Computed values

Calculations on a Sb_Cd center (site 1 of 4) in ordered CdSe0.75Te0.25 (Cm) (doped with 25% antimony) with WC yield a calculated maximum bandgap in the neighbourhood of the Fermi energy of 0.296 eV and a calculated energy separation between the highest filled and lowest empty states of 0.000 eV.
Calculations on an In_Ga center (site 3 of 4) in ordered GaP0.25As0.75 (P3m1) (1 out of 16) with PBE (remark: doubtful) yield an energy of substitution of 0.50 eV.
With PBEsol, we obtain for a W_Mo center in Cr3Si-type Mo3Si (doped with 8.33% tungsten) a unit cell dimension a of 4.867 Å, a mean dopant-site bond length (CN = 14) of 2.827 Å and a volume change per atom of 0.266 %.
Calculations on a two-dimensional crystal of ScSbSeTe2 with HSE06 (remark: doubtful: the step to a band edge, which was taken from another method's bands, may not hold here) yield an E_vac − E_VBM of 4.51 eV.
Calculations on a Si_As center in Pd5CdAs (P4/mmm) (1 out of 4) with PBE yield an energy of substitution of -0.61 eV.
Calculations on NbRuCuAl (Pmmm) with r²SCAN yield a mean density of states in a window of roughly ±0.4 eV centred on EF of 0.486 states/eV per atom.
Calculations on Mg3AsBi (Pm) with PET-MAD-S 1.6 (machine-learned potential) yield a polycrystalline shear modulus in the Voigt-Reuss-Hill approximation of 24.60 GPa and a Young's modulus (Voigt–Reuss–Hill average) of 61.30 GPa.
Calculations on a Sb_Zn center (site 1 of 2) in ordered Cd0.5Zn0.5S (P3m1) (1 out of 8) with SevenNet-l3i5 (machine-learned potential) yield an energy of substitution of 1.90 eV.